When HfTaS3Se [Cm] is calculated with r2SCAN+D3(BJ), the calculated band gap E_g is 0.00 eV. When Sn2 V1 W5 [P-4m2] is calculated with TM (remark: doubtful: it includes the strain energy of another functional's geometry), the ΔE_f is 0.14 eV per atom. We ran TM on Al2 B1 Cu4 In1 S8 [C2] (under biaxial strain of -1% in the (001) plane) and found that its calculated minimum vertical band gap is 1.501 eV. We ran SevenNet-l3i5 (machine-learned potential) on C2 Si2 Y3 [I4/mmm] and found that its compression modulus is 102 GPa. We ran hybrid DFT (HSE06) on LiH3N3C3O3Cl [R3m] and found that its ΔE_f is -0.91 eV per atom. When 1T-hafnium disulfide is calculated with rev-vdW-DF2, the V/N is 22.0 Å^3/atom. When C2 Hf1 Ta1 [R-3m] (under biaxial strain of -3% in the (10-10) plane) is calculated with DFT (r2SCAN) (remark: doubtful), the E_strain is 46.07 meV/atom. We ran MACE-MPA-0 (machine-learned potential) on Ca1 Ge1 O8 Se2 [R-3m] and found that its stiffness matrix element C11 is 63.09 GPa, its stiffness matrix element C12 is 23.75 GPa, its stiffness matrix element C13 is 26.53 GPa, its stiffness matrix element C33 is 166.4 GPa and its stiffness matrix element C44 is -78.77 GPa. When Al1 Se1 Zr3 [Cmcm] is calculated with DFT (PBEsol), the compression modulus is 113 GPa. We ran SG4 on Nb1 Si2 Zr2 [P4/mbm] ([110] axis strained uniaxially by -3.6%) and found that its density of states within about 0.2 eV of the Fermi energy is 0.418 states/eV per atom, its E_strain is 20.58 meV/atom and its stress along the uniaxial loading direction (positive for tension) is -10.38 GPa. When Ge1 Si1 Ti1 [P2/c] (under biaxial strain of -4.5% in the (010) plane) is calculated with DFT (r2SCAN), the V/N is 13.8 Å^3/atom. We ran r2SCAN+D3(BJ) on beta-InSe [P63/mmc] (at 2 GPa) and found that its lowest zone-centre optic mode frequency (negative when imaginary) is 23.48 1/cm.